Calculated properties

When a pair made of a N-on-S substitution and a P-on-S substitution in 2H-MoS2 (2H polytype, at the measured lattice, charge 0, atom: Mo with 1 N at 2.00 Å, 4 S at 2.37 to 2.39 Å and 1 P at 2.42 Å, 2.0 Å from the defect) is calculated with HSE06 ΔSCF on r2SCAN geometries (remark: such values missed their lab check, which had only other elements), the E_B(Mo 3d) − E_B(Mo 3d, perfect crystal) is -0.13 eV.